formula; space group; case; functional; remark; result
Sc4TiIn5; P4/mmm; (110) surface, 8.8 Å film; r²SCAN; -; "avg. NN distance rNN 3.053 angstrom; film thickness measured between the outermost atomic centers 6.884 angstrom; minimum interatomic distance 2.850 angstrom"
Sn2Se3; R-3m; neutral Sn interstitial, 35-atom cell, Sn-rich; r2SCAN+D3(BJ); -; ΔEf 1.08 eV
SrScCuSeTe2; Cmcm; neutral copper-on-selenium antisite, cell size N_atoms = 36; HSE; -; "calculated widest gap in the density of states around EF 1.142 eV; calculated highest occupied to lowest unoccupied eigenvalue gap 0.000 eV"
fluorite-type PtSn2; Fm-3m; platinum-site gallium, 1-in-8 replacement; r2SCAN+SOC; doubtful; average DOS within approximately ±0.4 eV of the Fermi level 0.389 states/eV per atom